Simulation summary

According to WC, Pd8SnPb3 (Pm) (remark: doubtful: it includes the strain energy of another functional's geometry) has a mixing energy relative to Pd$_{2}$Sn and Pd$_{2}$Pb in the Pnma structure of 5.082 meV per atom.